DFT results

Q: What does MACE-MPA-0 (machine-learned potential) give for ZnPbSrO2ICl (Cm)?
A: The bulk modulus is 24 GPa.

Task: estimate the DFT (r2SCAN) result for Pt$_5$RhY$_2$Zr$_4$ (I4/mmm, No. 139).
Answer: bulk modulus 139 GPa

Task: estimate the MACE-MPA-0 (machine-learned potential) result for WMnCrAl (F-43m).
Answer: bulk modulus 209 GPa

Task: estimate the EAM (force field) result for Co$_2$NiTi (P4/mmm, No. 123).
Answer: bulk modulus 146 GPa

Task: estimate the DFT-PBEsol result for LaSi$_2$SrZn$_2$ (P$\bar{3}$m1, No. 164).
Answer: bulk modulus 67 GPa

Q: What does DFT-PBEsol give for AsGa$_2$InP$_2$ (I$\bar{4}$m2, No. 119)?
A: The bulk modulus is 73 GPa.

Task: estimate the DFT-PBEsol result for Mg2Rh4ZnSi (P4/mmm).
Answer: bulk modulus 179 GPa

Q: What does PET-OMat-S (machine-learned potential) give for Ca4N2ClI (R-3m)?
A: The bulk modulus is 53 GPa.